Computed values

HSE06-D3//r²SCAN+rVV10 run on H2O adsorbed on GaN(10-10), with one NH2 on each top Ga and one H on each top N, coverage 1.01 per nm², intact (remark: not checked against measurements) finished: ΔE_ads (negative means binding) = -0.54 eV